DFT results

With RPBE on r²SCAN geometries, we obtain for one impact of a neutral 25 eV He atom on Cl-passivated 2×1 Si(100) surface with each dimer atom capped by a single Cl (incident along the normal, aimed at a point 0.1 Å from the highest Si atom, on a line that passes 0.75 Å from Cl 1.9 Å above the top and 0.10 Å from Si at the top, slab at 0 K, at the moment of the greatest force on the projectile) (remark: not checked against measurements; one trajectory, not a mean) a potential energy (relative to the slab at rest and the projectile far away) of 17.62 eV.